{"formula": "LuPd₂Si₂", "sg": "I4/mmm, No. 139", "xc": "rev-vdW-DF2", "density of states within about 0.4 eV of the Fermi level [states/eV per atom]": 0.486}
{"formula": "MoP", "sg": "P3m1", "case": "Au substituting for Mo, 1 in 18", "xc": "r2SCAN+SOC", "density of states within about 0.4 eV of the Fermi level [states/eV per atom]": 0.361}
{"formula": "Ca₂Pd₃Sb₂", "sg": "C2/m, No. 12", "case": "neutral Sb_Ca, 28-atom cell", "xc": "HSE12s", "density of states within about 0.4 eV of the Fermi level [states/eV per atom]": 0.286}
{"formula": "CsCl-type CoSi", "sg": "Pm-3m, No. 221", "xc": "r2SCAN", "density of states within about 0.4 eV of the Fermi level [states/eV per atom]": 0.493, "spin polarisation near the Fermi level [%]": -63.54, "largest spin moment on one atom [μB]": 0.966}
{"formula": "MnFeAl₂", "sg": "Fm-3m, No. 225", "xc": "r2SCAN+rVV10", "density of states within about 0.4 eV of the Fermi level [states/eV per atom]": 0.688, "spin polarisation near the Fermi level [%]": -53.47, "largest spin moment on one atom [μB]": 3.400}
{"formula": "Zr₃Au", "sg": "P4/mmm, No. 123", "case": "Ni_Au, 1 in 8", "xc": "BEEF-vdW", "density of states within about 0.4 eV of the Fermi level [states/eV per atom]": 0.885}
{"formula": "Ba2PtSi", "sg": "Amm2", "xc": "PBEsol", "density of states within about 0.4 eV of the Fermi level [states/eV per atom]": 0.640}
{"formula": "Cr₃Ir", "sg": "Pm-3n, No. 223", "xc": "PBEsol", "density of states within about 0.4 eV of the Fermi level [states/eV per atom]": 1.350}